Computed values

* TiNbPd in P4/nmm, no. 129: r2SCAN mean Bader charge (Ti) 1.23 e, mean Bader charge (Nb) -0.26 e, mean Bader charge (Pd) -0.98 e
* BaGdO3 in R-3c, no. 167: r2SCAN magnetisation 0.84 T, spin polarisation at Fermi level 100 %